{"formula": "Li2CuIn", "sg": "Fm-3m", "xc": "PET-OMat-S (machine-learned potential)", "formation energy [eV/atom]": -0.14}
{"formula": "trigonal TaNF", "sg": "P3m1, No. 156", "xc": "SevenNet-0 (machine-learned potential)", "remark": "doubtful: it includes the strain energy of another functional's geometry", "formation energy [eV/atom]": -1.46}